DFT results

Formula & System & Theory & Remark & Hirshfeld moment of Pb [μB] & Net spin moment [μB] \\
\hline
Pb/1T-TiS2 monolayer with one upper-face S monovacancy (one Pb atom, no substrate) & adsorption geometry, approach from the underside & r²SCAN+rVV10 & the spin state depends on the k-mesh & 0.01 & 3.02 \\